First-principles data

Zr2I4BrCl (Pm) by MACE-MPA-0 (machine-learned potential) (remark: doubtful: it includes the strain energy of another functional's geometry) -> mixing energy relative to ZrI2Cl and ZrI2Br in the Amm2 structure 0.018 meV/atom